DFT results

Task: estimate the HSE06 result for NaBO2 (Cmc2_1) (+3% uniaxial strain along [010], other dimensions held) (remark: without LO-TO splitting).
Answer: highest phonon wavenumber at q = 0 (without LO–TO splitting) 1467 cm-1

Task: estimate the r2SCAN+D3(BJ)-ATM result for ScCsS2 (P6_3/mmc) (at 1.5 GPa) (remark: without LO-TO splitting).
Answer: highest phonon wavenumber at q = 0 (without LO–TO splitting) 377 cm-1

Task: estimate the rVV10 result for PdGa2S4 (C2/m) (remark: without LO-TO splitting).
Answer: highest phonon wavenumber at q = 0 (without LO–TO splitting) 373 cm-1

Task: estimate the LDA result for Au2CdZn (P4/mmm) (remark: without LO-TO splitting).
Answer: highest phonon wavenumber at q = 0 (without LO–TO splitting) 173 cm-1